PBEsol gives Nb$_2$WMo$_4$ (R3m) a mean density of states in a window of roughly ±0.4 eV centred on E$_F$ of 0.514 states/eV per atom.
PBEsol predicts that the (10-10) surface of Y2Fe3Si (P63/mmc) (4.4 Å film) has an electron work function of 2.98 eV.
RPA@r2SCAN predicts that TaNiPdAu (F222) has an alloy formation enthalpy from the I4/mmm parent compounds TaPd$_2$Au and TaNi$_2$Au of 22.54 meV per atom.
r2SCAN predicts that a ruthenium substitutional on iridium in BaIr$_2$Ga$_9$ (P6/mmm) (site fraction 1/4) has a mean density of states in a window of roughly ±0.4 eV centred on E$_F$ of 0.188 states/eV per atom.
rev-vdW-DF2 predicts that a zirconium substitutional on yttrium (next to 3 As, 2 Bi and 1 Se) in Y$_4$BiAs$_2$Se (P2/m) (site fraction 1/16) (remark: doubtful: it includes the strain energy of another functional's geometry) has a substitution energy E$_{sub}$ of 1.34 eV.
r2SCAN gives a phosphorus substitutional on sulfur (site 1 of 2) in Ba$_2$CaB$_2$S$_6$ (C2/m) (site fraction 1/18) a M$_{tot}$ per cell of 1 μB and a max. atomic spin moment m$_s$ of 0.345 μB.
MACE-MPA-0 (machine-learned potential) predicts that neutral antisite palladium on the magnesium sublattice (14-fold site) in Mg$_4$Pt$_2$PdAg (R$\bar{3}$m) (32-atom host supercell, chemical potentials taken from the elemental phases) has an energy of formation of 0.95 eV.
TM gives an aluminum substitutional on tantalum in rocksalt tantalum carbide (with 3.7% aluminum) a mean density of states in a window of roughly ±0.4 eV centred on E$_F$ of 0.294 states/eV per atom.
r2SCAN+D3(BJ)-ATM+SOC gives the (100) facet of niobium oxide arsenate (P4/n) (16.5 Å thin film) an electron affinity χ of 5.10 eV.
HSE06 gives the (100) facet of BaCaSi (Pnma) (12.7 Å thin film) an E$_{vac}$ − E$_{VBM}$ of 3.74 eV.
r2SCAN gives a (10$\bar{1}$1)-oriented slab of molybdenum(III) oxide (with a thickness of about 10 Å) a theoretical band gap of 0.00 eV.
LDA predicts that Fe substituting for Mn in MnAl (Pm-3m) (1 in 16) has a mean density of states in a window of roughly ±0.4 eV centred on E$_F$ of 0.979 states/eV per atom, a near-E$_F$ spin polarization of -70.25 %, a M$_{tot}$ per cell of 27.27 μB and a max. atomic spin moment m$_s$ of 1.991 μB.
PET-OMat-S (machine-learned potential) gives V$_2$PdAgS$_4$ (P$\bar{3}$m1) a bulk modulus K of 94 GPa.
r2SCAN gives Y$_7$RuO$_{12}$ (P1) (close dopant pair) a M$_{tot}$ per cell of 2 μB and a max. atomic spin moment m$_s$ of 0.721 μB.
r2SCAN predicts that ordered TiTa$_{0.5}$Nb$_{0.5}$RuAl$_5$ (I4/mmm) has an average volume per atom of 15.3 A^3/atom.
LDA gives the (001) surface of BaIr4Si4 (I4/m) (6.1 Å film) a theoretical band gap of 0.00 eV.
r2SCAN+SOC predicts that a copper substitutional on gold in AuAg$_2$ (Fddd) (site fraction 1/8) (remark: doubtful: it includes the strain energy of another functional's geometry) has a substitution energy E$_{sub}$ of 0.51 eV.
r2SCAN predicts that Ba$_2$SrPb$_2$Nb$_4$O$_{15}$ (P3m1) has a hole effective mass (harmonic mean over directions) of 1.765 m₀.
PBEsol predicts that an antimony substitutional on nitrogen (site 2 of 2) in orthorhombic zinc silicon nitride (Pna2$_1$) (site fraction 1/16) has a substitution energy E$_{sub}$ of 6.74 eV.
PBEsol predicts that rubidium hexaiodopalladate (I4/m) (remark: doubtful: it relaxed to a cell whose proportions differ from the given one's by over 8%) has a Debye temperature from elastic constants of 81.77 K.
PET-OMat-S (machine-learned potential) predicts that BaSr$_2$Ag$_6$ (P6/mmm) has a single-crystal elastic constant C44 of 16.39 GPa, a Poisson's ratio ν$_H$ in the Hill approximation of 0.307, a longitudinal sound velocity v$_l$ (polycrystalline) of 2.860 km s⁻¹, a transverse sound velocity v$_t$ of the polycrystalline aggregate of 1.508 km s⁻¹ and a Debye temperature from elastic constants of 164.2 K.
PET-OMat-S (machine-learned potential) gives a mercury substitutional on indium (11-fold site) in ScAuIn$_5$ (P4/mmm) (site fraction 1/20) a substitution energy E$_{sub}$ of -0.01 eV.
rev-vdW-DF2 predicts that a neutral iridium vacancy (site 2 of 3) in Sc$_2$Ir$_5$B$_4$ (Fmmm) (33-atom host supercell, chemical potentials taken from the elemental phases) (remark: doubtful: it includes the strain energy of another functional's geometry) has an energy of formation of 2.40 eV.
HISS gives a neutral P-on-Zn antisite in Pd5ZnP (P4/mmm) (28-atom cell) a mean density of states in a window of roughly ±0.4 eV centred on E$_F$ of 0.236 states/eV per atom.